First-principles data

Task: estimate the HSE06 on r2SCAN geometries result for a Zn atom (bonded to 5 O; 3.91 Å from the defect) at an O vacancy (charge 0; the missing O was bonded to 1 In and 3 Zn; nearest metals Zn at 1.7 Å, Zn at 1.9 Å, In at 2.0 Å, Zn at 2.5 Å and Ga at 3.5 Å) in InGaZnO4 in the amorphous phase (remark: such values missed their lab check; a learned potential made the glass; it may ionize in a larger cell).
Answer: ⁶⁷Zn C_Q 23.5 MHz

Task: estimate the DFT-PBEsol result for a cluster of 4 Cu atoms on Ru(0001) precovered with 0.25 ML of O at hcp sites in a (2×2) pattern (unreacted with the surface) (remark: the same calculation in r2SCAN+rVV10 missed its lab check; rests on an intact structure that is metastable against reacting with the surface).
Answer: energy of the heaped or upright form less the flat-lying form 0.55 eV

Task: estimate the rev-vdW-DF2//r2SCAN+rVV10 result for the reaction Hf* + 4 F* + Si(CH3)3(OCH3)(g) → Hf vacancy + HfF3(OCH3)(g) + SiF(CH3)3(g) at a top Hf atom (originally bonded to 6 F) on glassy HfF4 (1.39 nm² slab cell) (remark: r2SCAN+rVV10 missed its lab check on which materials etch; one site of one small amorphous model).
Answer: overall reaction energy per atom removed 2.06 eV

Task: estimate the rev-vdW-DF2 result for the CsCl-type RuSi(110) slab with one Al-for-Si substitution 2.1 Å below its Ru/Si-terminated surface.
Answer: h_Al above the clean-surface top atomic plane -2.12 Å, off-site displacement of Al 0.02 Å, closest aluminum–ruthenium contact distance 2.49 Å, closest aluminum–silicon contact distance 2.90 Å, net Bader charge of Al 2.05 e and largest atomic displacement in the host lattice 0.06 Å

Task: estimate the HSE06 on r2SCAN+rVV10 geometries result for polar orthorhombic (Pca21) HfO2 ((111) film at -1% biaxial strain, uniform polarization reversal with the polar and spacer layers swapping roles) (remark: another path to the same state is lower).
Answer: computed VBM–CBM gap (at the transition state) 6.54 eV

Task: estimate the RPBE ΔSCF on r2SCAN+rVV10 geometries result for a C atom (bonded to 3 H and C; C-C 1.51 Å) of intact adsorbed acetylacetone (enol) on bare Rh(111) surface (1.01 nm⁻² coverage) (remark: its lab check passed, but had no case like this).
Answer: binding energy of the C 1s photoemission line (zero at the Fermi level, calibrated using one measured line) 284.30 eV

Task: estimate the ωB97M-V without VV10//ωB97X-D3(BJ) result for gaseous SeHI (name: hydridoiodoselenium) (remark: not checked against measurements).
Answer: rotationally averaged electronic polarisability in the static limit 9.59 Å^3

Q: What does ωB97X-D3(BJ) give for gaseous SiMeEt⁺ (doublet, cation of: ethyl(methyl)silicon)?
A: The minimum center–ligand bond length r(Si–C) is 1.836 Å, the longest center-to-ligand Si–C distance is 1.845 Å and the ∠C–Si–C is 120 degrees.

Q: What does TASK give for H interstitial near the Si(001) interface with SiO2 (7.1 Å into Si from interface 1, 2 Si bonds at q = +1, 1 Si bonds at q = -1) (remark: one site in one model; its depth differs with its charge; the same calculation in HSE06 missed its lab check)?
A: The (+1/-1) charge transition level above the Si VBM is 0.65 eV.

Task: estimate the r2SCAN+rVV10//rev-vdW-DF2 result for adsorbed HCO on Ir(111) with preadsorbed CH at 3.9 per nm² (slab cell with a surface area of 1.03 nm²) (remark: the same calculation in rev-vdW-DF2 missed its lab check on clean surfaces).
Answer: formation energy (gas-phase references: CH4, H2O, H2) 1.41 eV and adsorption energy penalty vs. the clean surface (positive = weaker binding) 0.22 eV

Q: What does r2SCAN + transition-state theory with a kT/h prefactor give for an O vacancy near the interface of amorphous Al2O3 on bixbyite In2O3(001) (7.3 Å into the bixbyite In2O3 from interface 1, total charge +1, reaction: H in the O vacancy → the vacancy + H on a nearby anion) (remark: one path at one site in one model; not checked against measurements)?
A: The order of magnitude, log10(k/s⁻¹), of the forward rate with zero-point vibrational energy correction at 125 °C is -7.3, the order of magnitude, log10(k/s⁻¹), of the forward rate with zero-point vibrational energy correction at 400 °C is 1.2, the log10 of the backward rate constant in s⁻¹, including ZPE correction, at 125 °C is 6.5 and the log10 of the backward rate constant in s⁻¹, including ZPE correction, at 400 °C is 9.3.

Task: estimate the LDA on r2SCAN+rVV10 geometries result for an M-phase (P21/c) ZrO2 (111) film with 5 layers of metal ions and vacuum on both sides (double-sided HF adsorption, 4 per side per 49 Å² cell) (remark: not checked against measurements; sensitive to the arrangement of H).
Answer: absolute difference in E_vac between the top and bottom surfaces 0.00 eV

Task: estimate the rev-vdW-DF2 result for one Cr atom on a free-standing trigonal-prismatic (1H) NbS2 monolayer missing one S atom from its upper face (adatom site after deposition from below) (remark: the spin state depends on the k-mesh).
Answer: Hirshfeld spin population of Cr, N↑ − N↓ 2.78 Bohr magnetons and total magnetization 3.44 Bohr magnetons

Q: What does LAK on r2SCAN geometries give for an In atom (bonded to 4 O; 1.78 Å from the defect) at an O vacancy (charge +2; the missing O was bonded to 4 In; nearest metals In at 1.8 Å, In at 2.2 Å, In at 2.2 Å, In at 2.8 Å and In at 3.6 Å) in non-crystalline In–Ga–Zn oxide with [In]:[Ga]:[Zn] = 5:1:6 (remark: such values missed their lab check, which had only other elements; a learned potential made the glass; includes a lasting rearrangement of the glass)?
A: The ¹¹⁵In NQCC (C_Q) is -278 MHz.

Q: What does rev-vdW-DF2 give for the reaction MoCp(CO)2* → Mo(CO)2* + (Cp)* on Mo(110) precovered with 11.4 O per nm² (1.75 nm² cell) (remark: this method missed its lab check on clean surfaces' barriers; the layer has a lower arrangement that the search missed; the barrier may be far too high, as the path may not begin at the reactant's lowest pose)?
A: The activation energy (E_a) relative to the adsorbed reactant state is 4.07 eV.

Task: estimate the LC-ωPBE-D3(BJ)/SMD//B3LYP-D4 result for Ge-H scission by H2O (aq., Ge(SiH3)F2-H cluster for SiGe) (associative mechanism, in pure water, 3 extra water molecules treated explicitly) (remark: this method missed its lab check).
Answer: ΔG of the reactant complex vs. separated reactants (25 °C) 22.1 kJ mol⁻¹, ΔG‡(TS1) vs. separated reactants (Ge–O formation + H transfer, 25 °C) 62.1 kJ mol⁻¹, ΔG_IM relative to the sum of the isolated reactants (adduct intermediate, T = 25 °C) 30.9 kJ mol⁻¹, ΔG(TS2, Ge–H cleavage + H transfer) vs. separated reactants at 25 °C 121.8 kJ mol⁻¹ and ΔG_PC relative to isolated reactants (T = 25 °C) 5.5 kJ mol⁻¹

Task: estimate the DFT-HSE06 result for Au on Si's site in diamond cubic Si (Fd-3m) (net spin 2 μB at charge +1 and 1 μB at charge 0) (remark: the spin is unsure; such values missed their lab check).
Answer: relaxation energy in charge state +1, from the equilibrium geometry of charge state 0 0.14 eV, Huang–Rhys factor S for relaxation in charge state +1 from the geometry of charge state 0 8.1, effective phonon energy ħΩ in charge state +1, along the +1/0 configuration coordinate 17 meV, relaxation energy in charge state 0, from the equilibrium geometry of charge state +1 0.09 eV, Huang–Rhys factor S for relaxation in charge state 0 from the geometry of charge state +1 5.3 and effective phonon energy ħΩ in charge state 0, along the +1/0 configuration coordinate 17 meV

Q: What does r2SCAN + spin-orbit coupling + Boltzmann transport with a constant mean free path give for cubic perovskite ScRh3B (structure optimized with r2SCAN) (remark: not checked against measurements)?
A: The transverse orbital magnetoresistance Δρ/ρ at Bλ = 100 T nm (averaged over three axes) is 0.77 %, the transverse orbital magnetoresistance Δρ/ρ at Bλ = 1000 T nm (averaged over three axes) is 25 %, the orbital Δρ/ρ (B ∥ I, three-axis average, Bℓ = 100 T nm) is 0.57 % and the orbital Δρ/ρ (B ∥ I, three-axis average, Bℓ = 1000 T nm) is 19 %.

Task: estimate the ωB97M-V//ωB97X-D3(BJ) result for gaseous PtO(OH) (name: hydroxooxoplatinum) (remark: spin-contaminated).
Answer: cation relaxation energy (E_relaxed − E_neutral geometry) -0.21 eV

Task: estimate the DD-r2SCAN result for a carbon divacancy (V_C–V_C) in 3C-SiC (ground-state configuration in each charge state) (remark: not checked against measurements).
Answer: transition level ε(2+/+) measured from the VBM 1.48 eV, dε(+2/+1)/dP, referenced to the VBM -4 meV/GPa and shift per unit pressure of the (+2/+1) trap depth measured from the conduction band edge, E_C − E_T 2 meV/GPa

Q: What does DFT-r2SCAN give for a single H substituting for one O in amorphous In–Zn oxide of composition In:Zn = 5:1 (total charge +1, H lying 2.74 Å from the closest O and forming bonds of 1.95, 1.98 and 2.18 Å to In) (remark: a learned potential made the glass; this method's wavenumbers just missed their lab check)?
A: The highest harmonic wavenumber of H is 1342 cm⁻¹ and the H Bader charge is -0.48 e.

Q: What does r2SCAN+rVV10 give for the reaction N (adatom) + Ge (top layer) → N (top layer) + Ge (adatom) (an adatom's exchange into the top layer) on clean Ge(001)-2×1 (2.56 nm² cell) (remark: not checked against measurements; its electronic state is in doubt)?
A: The ΔE_rxn, product at the best site found is -0.06 eV.

Q: What does r2SCAN+rVV10 give for O on S's site in free-standing monolayer 1T-HfS2 (remark: the carrier is lower when delocalised; such values missed their lab check)?
A: The transition level ε(2+/0) measured from the VBM is -0.80 eV, the transition level ε(2+/0) measured down from the CBM is 2.42 eV and the CTL (+2/0) w.r.t. vacuum is -7.50 eV.

Q: What does ωB97M-V//ωB97X-D3(BJ) give for the gas-phase abstraction reaction of H atoms with SiH(CH3)3 to give Si(CH3)3 and H2?
A: The reaction enthalpy ΔH_r (298 K) is -31.4 kJ mol⁻¹, the ΔG_r at 1 bar and 100 °C is -39.5 kJ mol⁻¹, the ΔG_r at 1 bar and 200 °C is -41.7 kJ mol⁻¹, the ΔG_r at 1 bar and 300 °C is -43.8 kJ mol⁻¹ and the ΔG_r at 1 bar and 400 °C is -45.9 kJ mol⁻¹.

Task: estimate the r2SCAN+rVV10 result for a surface Ga atom (bonded to 4 O; 3.4 Å below the surface's top heavy atom; one of 4 alike) of (010)-oriented β-Ga2O3 with a hydroxylated surface (terminal OH: 5.8 × 10¹⁴ cm⁻², bridging OH: 5.8 × 10¹⁴ cm⁻²).
Answer: min. Ga-O bond distance 1.82 Å and distance from Ga to its farthest bonded O neighbor 1.85 Å

Q: What does DFT-HSE06 give for a tantalum-for-titanium substitution in tetragonal PbTiO3?
A: The nearest-neighbour Ta–O distance, charge state +1 is 1.81 Å, the displacement of Ta from the lattice site in charge state +1 is 0.13 Å, the nearest-neighbour Ta–O distance, charge state 0 is 1.83 Å and the displacement of Ta from the lattice site in charge state 0 is 0.14 Å.

Task: estimate the transition-state theory on r2SCAN+rVV10 result for MoCl5 adsorbed on a full inhibitor layer of 1,2,4-triazole (bound by triazole → C2H3N3*; 2.7 per nm²) on pristine W(110) (in-plane cell area 1.48 nm²) (remark: not checked against measurements; the inhibitors move aside, over an unknown barrier; with estimated vibrations).
Answer: Arrhenius desorption activation energy of the intact molecule at 400 °C 2.52 eV, log10 of the pre-exponential for desorption of the adsorbed molecule without reaction, in s⁻¹, at 400 °C 18.7, decadic logarithm of the molecular desorption rate constant in s⁻¹ at 250 °C -5.6, decadic logarithm of the molecular desorption rate constant in s⁻¹ at 400 °C -0.2 and decadic logarithm of the molecular desorption rate constant in s⁻¹ at 550 °C 3.3

Task: estimate the LAK on r2SCAN geometries result for an O atom (bonded to 4 In; 2.85 Å from the defect) at an O vacancy holding one H (charge +1; as H on metal; the missing O was bonded to 3 In; nearest metals In at 1.8 Å, In at 2.1 Å, In at 3.5 Å, In at 3.6 Å and In at 3.6 Å) in amorphous In-Zn-O with In:Zn = 2:1 (remark: such values missed their lab check; a learned potential made the glass; includes a lasting rearrangement of the glass).
Answer: ¹⁷O QCC (C_Q) 2.63 MHz

Task: estimate the ωB97M-V/SMD//B3LYP-D4 result for the aqueous cleavage of the P-O bond of PO(OH)2-OPO(OH)2 (a cluster model of phosphosilicate glass) by F⁻ (3 further explicit waters, etchant at 1 mol/L, an alternative to the lowest path found, dissociative path) (remark: this method missed its lab check; rough, as a constrained structure stands in for a saddle).
Answer: Gibbs free energy barrier at 25 °C (largest rise from the reactants or any preceding minimum) 112.0 kJ mol⁻¹

Q: What does DFT-HSE06 give for the boron–arsenic complex (B_Si–As_Si) in α-quartz SiO2 (P3221) (charge +1, spin 1/2, about C1 symmetry, nucleus: Si with 4 O at 1.60 to 1.65 Å, 3.32 Å from the atom with the most spin) (remark: HSE06, which gave the structure, may spread the hole too far; the isotropic part lacks core polarization)?
A: The ²⁹Si A-tensor principal component of least magnitude is 11.9 MHz, the ²⁹Si principal hyperfine coupling constant (intermediate in magnitude) is 13.1 MHz and the ²⁹Si principal hyperfine coupling constant of largest magnitude is 13.9 MHz.

Q: What does rev-vdW-DF2//r2SCAN+rVV10 give for the reaction SiH4(g) → SiH3* + H* (dissociative adsorption) at the two atoms of one dimer (bare Si and bare Si) on clean Si(001)-2×1 with one Ge atom just underneath the site (in-plane supercell area 2.36 nm²) (remark: not checked against measurements)?
A: The adsorption energy before reaction (negative if bound) is -0.37 eV and the reaction energy with the separated reactants as the zero of energy, to the product is -2.04 eV.

Q: What does ωB97M-V/SMD//B3LYP-D4 give for the third intermediate in the aqueous cleavage of the Ge-O bond of GeF3-OSiH3 (a cluster model of SiGe's oxide) by H2O2 (keeping its O-O bond) (3 further explicit waters, etchant at 1 mol/L, associative path; at this point: adduct)?
A: The bond order (Wiberg) of the Ge–O linkage to the departing fragment is 0.38, the IAO net charge q(Ge) of the central atom is 1.82 e and the intrinsic atomic orbital (IAO) charge of the departing oxygen is -0.82 e.